{"compound": "wurtzite-phase CdSe (P6_3mc) with an Cl concentration of 2.4×10²⁰ cm⁻³ (1.39% of the Se sites)", "system": "periodic dopant array, charge state q = 0, cell fixed to the undoped r2SCAN+rVV10 lattice, no SOC", "method": "DFT-r2SCAN", "remark": "not checked against measurements", "Fermi level relative to the conduction band minimum [eV]": 0.802}
{"compound": "bare Rh(111)", "system": "band of the bend of SiH bonded to three Rh (2 modes per cell) at the reacting site before the step SiH3* → SiH2* + H* (earlier: SiH4 dissociates at its bond to H), 1.0 nm² cell", "method": "r2SCAN+rVV10", "remark": "not checked against measurements; two H had left the Si atom beforehand, which the equation doesn't show", "per-cell infrared absorption intensity for light polarized normal to the surface [km/mol]": 0.0}
{"compound": "Al2O3 on Si(001)", "system": "O atom (bonded to 1 Si at 1.80 Å and 2 Al at 1.84 to 1.95 Å; 1.8 Å from the defect's centre; 1.6 Å into the amorphous Al2O3 from the interface) at a Si dangling bond (backed by two Si and one O) (charge +1; 0.1 Å into the Si from the interface) in a stack", "method": "DFT-HSE06", "remark": "one small model of the interface", "IAO partial charge on O in the ground state [e]": -0.83}
{"compound": "In/Pd(111) (single adatom, B step, triangular microfacet)", "method": "RPBE", "remark": "the same calculation in r2SCAN+rVV10 missed its lab check on barriers; the slab's magnetism may be an artefact", "upper-terrace surface diffusion activation energy, hop mechanism [eV]": 0.080, "edge-diffusion activation barrier at the lower step edge (hop mechanism) [eV]": 0.284, "downhill hopping barrier across the step, from the upper edge [eV]": 0.307, "ES barrier for descent by hopping, E_saddle(step) − E_saddle(terrace) [eV]": 0.270, "interlayer diffusion barrier by the exchange (push-out) mechanism, from the upper step edge [eV]": 0.333, "additional step-edge barrier for exchange descent, taken as descent saddle energy minus terrace saddle energy [eV]": 0.295}
{"compound": "the transition state of the gas-phase silylation Pt(MeCp)(CH3)3 + Si2Cl6 → Pt(SiCl3)(MeCp)(CH3)2 + SiCl3CH3", "system": "singlet path", "method": "ωB97X-D3(BJ)", "r(Si–C) for the bond being formed [Å]": 1.88, "MBO(Si···C) for the bond being formed": 1.04}
{"compound": "gas-phase dissociative ionization e⁻ + Mn(OH)(hfac) → Mn(hfac)⁺ + OH + 2 e⁻", "system": "hfac: hexafluoroacetylacetonato", "method": "B2GP-PLYP-D3(BJ)//ωB97X-D3(BJ)", "remark": "not checked against measurements", "thermochemical reaction threshold ΔE(0 K) [eV]": 11.39}
{"compound": "α-cristobalite SiO2(101) with 4.9 OCH3 per nm²", "system": "etch step (*O)3Si(OCH3) + H2O(g) → (*O)2Si(OCH3)(OH) + *OH (H2O breaking the Si-O back bond), 1.63 nm² cell", "method": "r2SCAN+rVV10", "remark": "this method missed its lab check on barriers", "activation energy from the adsorbed state [eV]": 1.73, "E_TS (relative to separated reactants) [eV]": 1.24, "backward activation energy E_a,b [eV]": 1.07}
{"compound": "zinc blende AlN with Sr on 8.33% of the cation sites and Hf on 8.33% of the cation sites", "system": "stress-free, one quasi-random Al40Sr4Hf4N48 cell", "method": "DFT (LDA)", "remark": "not checked against measurements", "cell length a [Å]": 4.471}
{"compound": "HF-induced splitting of Si(OH)3-N(CH3)SiH3 (SiCN model cluster) at its Si–N bond with H3O⁺ as co-reactant under aqueous conditions", "system": "with 3 extra water molecules treated explicitly, 1 mol L⁻¹ preassembled etchant, via an associative pathway", "method": "LC-ωPBE-D3(BJ)/SMD//B3LYP-D4", "remark": "this method missed its lab check", "relative Gibbs energy of the pre-reactive complex (25 °C, separated reactants as zero) [kJ/mol]": 4.9, "Gibbs free energy difference ΔG at 25 °C of transition state 1 (Si-F formation accompanied by H transfer) with respect to the sum of the isolated reactants [kJ/mol]": 16.7, "free energy of the adduct intermediate relative to the isolated reactants at 25 °C [kJ/mol]": -30.8, "Gibbs free energy change ΔG on going from the separated reactants to the second TS (Si–N scission) at 25 °C [kJ/mol]": 1.4, "Gibbs free energy change from the separated reactants to the product complex at 25 °C [kJ/mol]": -74.8}
{"compound": "Ga2O3 (amorphous)", "system": "O atom (neighbours Ga at 1.83 Å (which has 4 O), Ga at 1.89 Å (5 O), Ga at 2.14 Å (5 O); 1.59 Å from the defect) at an O vacancy (charge +2; the missing O was bonded to 3 Ga; nearest metals Ga at 1.4 Å, Ga at 2.0 Å, Ga at 2.3 Å, Ga at 2.7 Å and Ga at 3.3 Å)", "method": "HSE06 ΔSCF on r2SCAN geometries", "remark": "not checked against measurements; a learned potential made the glass; without the cell's charged background, about 0.2 eV higher per unit of positive charge", "O 1s BE shift vs. mean O BE of the defect-free film [eV]": -0.68}
{"compound": "gas-phase ligand exchange Rh(EtCp)(CO)2 + Al(CH3)3 → Rh(CH3)(CO)2 + Al(EtCp)(CH3)2", "method": "transition-state theory with Eckart tunneling on PBE0-D3(BJ)//ωB97X-D3(BJ)", "remark": "not checked against measurements; one step's saddle wasn't found in DFT", "log₁₀ of the rate coefficient in cm³ molecule⁻¹ s⁻¹ at 100 °C in the high-pressure limit": -29.5, "log₁₀ of the rate coefficient in cm³ molecule⁻¹ s⁻¹ at 200 °C in the high-pressure limit": -25.5, "log₁₀ of the rate coefficient in cm³ molecule⁻¹ s⁻¹ at 300 °C in the high-pressure limit": -23.6, "log₁₀ of the rate coefficient in cm³ molecule⁻¹ s⁻¹ at 400 °C in the high-pressure limit": -22.3}
{"compound": "rutile germanium oxide", "system": "point defect Hg_Ge, charge +1, spin 1/2, about D2h symmetry, nucleus: Ge with 6 O at 1.83 to 1.91 Å, 3.5 Å from the atom with the most spin, mean of 4 alike", "method": "PBEsol on HSE06 geometries", "remark": "the isotropic part lacks core polarization", "a_iso(⁷³Ge) [MHz]": -0.03, "⁷³Ge dipolar hyperfine constant T (A∥ = a_iso + 2T) [MHz]": -0.37}
{"compound": "the reaction MoO2(acac)2(g) + 3/4 Al(CH3)3(g) → Mo(s) + 3/4 Al(acac)(CH3)2(g) + 1/2 CH2CCHCCH(g) + 9/2 HCHO(g)", "system": "acac: acetylacetonate", "method": "CCSD(T) with measured sublimation enthalpies", "Δ_rH(298 K) [eV]": 5.24}
{"compound": "cubic Sc2O3", "space_group": "Ia-3", "system": "S migration by the interstitial mechanism, path: the lowest for long-range travel, charge +2", "method": "DFT-r2SCAN", "remark": "a rival form or path lies close; not checked against measurements", "lowest principal value of the migration dipole tensor, P_saddle − ⟨P_ground⟩ with the ground state averaged over its orientations (positive when it dilates the lattice) [eV]": -10.0, "ΔP_2 (ΔP_1 ≤ ΔP_2 ≤ ΔP_3), principal values of the saddle-point elastic dipole minus the orientation-averaged ground-state dipole, positive = expansive [eV]": -6.8, "ΔP_max, largest principal elastic dipole of the transition state after subtracting the orientation-averaged ground-state dipole (positive for dilatation of the crystal) [eV]": 12.4}
{"compound": "bare, unpassivated NiSi(010) (space group No. 62, Pnma setting, b shortest)", "system": "Zr atom (bonded to 4 N, and to Ni and Si of the surface) of intact adsorbed Zr(NEtMe)4, areal coverage of 0.44 per square nanometer", "method": "PBEsol ΔSCF on r2SCAN+rVV10 geometries", "remark": "not checked against measurements; the thin slab distorts; the surface is metastable, as it has a lower form; partly dissociated, with a bond stretched by over 18%; less sure for a transition metal in a compound", "core-level Zr 3d5/2 binding-energy shift (relative to Zr bonded to 4 N in gaseous Zr(NEtMe)4, after adding the adsorbate-free surface's work function) [eV]": 0.26}
{"compound": "CH3N_ads → CH3_ads + N_ads on aluminum-terminated Ni2Al3(10-11)", "method": "RPBE//rev-vdW-DF2", "activation barrier relative to the adsorbed reactant [eV]": 1.52}
{"compound": "RuAl", "space_group": "Pm-3m", "system": "(311) surface, 16.2 Å slab, relaxed in the 1×1 cell, cut between atomic planes 0.45 Å apart, with Ru outermost on one side and Al on the other, on the side cut with Al outermost, for the Al atom 1.71 Å below the outermost atom", "method": "DFT-r2SCAN", "remark": "r2SCAN probably overstates the clean faces' magnetism", "atomic displacement along the outward surface normal from the bulk-truncated position [Å]": -0.08, "magnitude of the lateral shift from the unrelaxed bulk position [Å]": 0.03, "partial charge from Bader analysis [e]": 1.92, "d_min(Al-Ru) [Å]": 2.544, "atomic magnetic moment [μ_B]": 0.02}
{"compound": "Al- and V-codoped o-Hf0.5Zr0.5O2 (Pca2₁), Al at 9.38% and V at 9.38% of the cation sublattice", "system": "cell and ions relaxed to zero stress, single Hf13Zr13Al3V3O64 SQS cell, single-domain state, 1 along the long axis, 3 along P measured from the fluorite phase", "method": "r2SCAN+rVV10", "remark": "not checked against measurements; functionals disagree widely", "piezoelectric strain constant d33 [pm/V]": 2.2, "piezoelectric strain coefficient d33,f of a laterally clamped film, along c [pm/V]": -4.38}
{"compound": "O interstitial near the interfaces of Hf0.5Zr0.5O2 on SiO2 on Si(001)", "system": "within the amorphous SiO2 layer, 0.9 Å from its boundary with the upper (001) face of Si (interface 1), q = +1: bound to 2 Si, q = -2: bound to 2 Si", "method": "HISS", "remark": "one site in one model; its rebonding leaves an atom further out short of a bond; the defect moves or rebonds away from this site; not converged with the cell's size; the same calculation in HSE06 missed its lab check", "effective Hubbard correlation energy U of the defect at charge 0 [eV]": 0.63}
{"compound": "amorphous GaZnO_x (Ga/Zn = 1/2)", "system": "Zn atom (bonded to 4 O; 3.82 Å from the defect) at an O vacancy (charge 0; the missing O was bonded to 2 Ga and 2 Zn; nearest metals Ga at 1.5 Å, Zn at 1.5 Å, Ga at 1.9 Å, Zn at 2.9 Å and Ga at 3.5 Å)", "method": "HSE06 on r2SCAN geometries", "remark": "such values missed their lab check; a learned potential made the glass", "zinc-67 quadrupolar coupling C_Q [MHz]": 14.9}
{"compound": "AlN (aluminum nitride)", "system": "point defect Re_Al, charge -1, spin 5/2, about C3v symmetry, nucleus: Al with 4 N at 1.89 Å, 5.14 Å from the atom with the most spin", "method": "DFT-HSE06", "remark": "the isotropic part lacks core polarization", "²⁷Al isotropic hyperfine coupling constant [MHz]": 2.53, "²⁷Al anisotropic hyperfine constant b (A∥ = a + 2b) [MHz]": 0.28}
{"compound": "−3.0% biaxially strained Si(001)-2×1 with H termination", "system": "neutral N atom on Si's site, simulation cell of area 2.22 nm²", "method": "rev-vdW-DF2//r2SCAN+rVV10", "remark": "r2SCAN+rVV10 missed its lab check; includes a rearrangement of the surface", "segregation energy from the ninth atomic layer to the top atomic layer (negative if favourable) [eV]": -0.68, "E_seg (9th → 3rd atomic layer, between the dimer rows), negative when favorable [eV]": 0.27, "E_seg from layer 9 to layer 3 under a dimer row, negative if favourable [eV]": -0.42, "segregation energy from the ninth atomic layer to the fourth atomic layer (between the dimer rows), negative if favorable [eV]": 0.16, "fourth-layer under-dimer-row segregation energy relative to the ninth layer, negative if favourable [eV]": -0.39, "surface segregation energy from the 9th to the 6th atomic layer, negative if favored [eV]": 0.02}
{"compound": "gaseous SbMe2Ph", "system": "name: dimethyl(phenyl)antimony", "method": "ωB97X-D3(BJ)", "q_Hirshfeld(Sb) [e]": 0.28, "q_Hirshfeld per Me ligand [e]": -0.09, "summed Hirshfeld atomic charges of the phenyl ligand [e]": -0.11}
{"compound": "amorphous InGaO_x (In/Ga = 1/1)", "system": "O atom (bonded to 2 In and 1 Ga; 2.95 Å from the defect) at an O vacancy (charge +2; the missing O was bonded to 3 In and 1 Ga; nearest metals In at 2.1 Å, Ga at 2.2 Å, In at 2.3 Å, In at 2.6 Å and Ga at 3.4 Å)", "method": "DFT-r2SCAN", "remark": "such values missed their lab check; a learned potential made the glass", "¹⁷O quadrupolar coupling constant C_Q [MHz]": 5.06, "EFG tensor asymmetry": 0.71}
{"compound": "polar Pca2_1 Hf0.5Zr0.5O2(001) slab between two TiC(110) electrodes held at the same potential", "system": "8 cation planes thick, ordered alloy, rock-salt TiC strained to fit the film, single domain, polarization counted from cubic fluorite, at the interface that the polarization points toward", "method": "r2SCAN+rVV10", "remark": "not checked against measurements; an electrode reconstructed; an interface reacted; the film reconstructed here", "interfacial Zr–C contact density (Zr in the film, C in the electrode) [per nm²]": 5.0, "min. contact length (film Zr to electrode C) [Å]": 2.23, "mean contact distance d(Zr_film–C_electrode) [Å]": 2.29, "interfacial Hf–Ti contact density (Hf in the film, Ti in the electrode) [per nm²]": 13.9, "min. contact length (film Hf to electrode Ti) [Å]": 2.86, "mean contact distance d(Hf_film–Ti_electrode) [Å]": 3.22}
{"compound": "Ge(111), with one H on each top Ge atom", "system": "etch step (*Ge)3GeH + F(g) → (*Ge)3Ge• + HF(g) (F• taking H), 1.25 nm² cell", "method": "r2SCAN+rVV10", "remark": "this method missed its lab check on barriers; a lower path may exist; no saddle was found; semilocal DFT tends to lower or remove radicals' barriers", "barrier height above the first point on the reaction path [eV]": 0.00}
{"compound": "MoC (molybdenum monocarbide)", "space_group": "P-6m2", "system": "W interstitial migration", "method": "DFT-r2SCAN", "Q_B(W, TS) from Bader charge analysis [e]": 1.08, "μ(W) at the transition state [μ_B]": 0, "V_rel (saddle point) [Å³]": 25.6, "shortest W–C separation in the transition-state geometry [Å]": 1.89, "shortest W–Mo separation in the transition-state geometry [Å]": 2.23}
{"compound": "clean Al(111) single-crystal surface", "system": "ordered monolayer of the carboxylic acid C12H24O3 (R-COOH → RCOO* + ½ H2, R = 11-hydroxyundecyl), Γ = 4.84 molecules nm⁻², 1/cell", "method": "r2SCAN+rVV10 on rev-vdW-DF2 geometries", "remark": "not checked against measurements; a thicker slab binds a little more weakly", "ΔE_rxn per molecule (vs uncoated surface + gas, negative if favourable) [eV]": -2.72}
{"compound": "the gas-phase ion-pair formation e⁻ + Nb(O)HEt2 → Nb(O)Et2⁺ + H⁻ + e⁻", "method": "r2SCAN-D4//ωB97X-D3(BJ)", "remark": "not checked against measurements", "thermochemical reaction threshold ΔE(0 K) [eV]": 8.66}
{"compound": "amorphous InZnO_x (In/Zn = 2/1)", "system": "O atom (bonded to 3 In and 1 Zn at 2.03 to 2.21 Å), non-defective cell, melt-quench realization 3", "method": "LAK on r2SCAN geometries", "remark": "such values missed their lab check; a learned potential made the glass", "¹⁷O quadrupolar coupling constant C_Q [MHz]": -2.33}
{"compound": "ZnO (zinc(II) oxide)", "system": "Ag_Zn–V_Zn pair, charge -2, spin 1/2, about Cs symmetry, nucleus: Zn with 4 O at 1.89 to 2.00 Å, 2.96 Å from the atom with the most spin, mean of 2 alike", "method": "DFT-HSE06", "remark": "the isotropic part lacks core polarization", "isotropic hyperfine coupling constant of ⁶⁷Zn [MHz]": -3.51, "b(⁶⁷Zn) (hyperfine convention A∥ = a + 2b) [MHz]": 0.41}
{"compound": "Al(C2H5)3* dissociation to Al(C2H5)2* and C2H5* on the Al-terminated Al3Ta(110) surface at a precoverage of 5.0 I nm⁻²", "system": "A = 1.4 nm²", "method": "harmonic transition-state theory on RPBE//rev-vdW-DF2", "remark": "an adsorbed state may be short-lived; the saddle has no imaginary mode on a rigid slab; may be too fast, as any rise to the separated fragments isn't counted; the reactant is unbound in this method, so this means little", "log10 k_f(200 °C) in s⁻¹": 3.2, "log10 k_f(300 °C) in s⁻¹": 4.6, "log10 k_f(400 °C) in s⁻¹": 5.5}